DFT results

[HISS] AuPbCl3 (Pm, monoclinic), at the lattice parameters of AgPbCl3: calculated band gap = 4.70 eV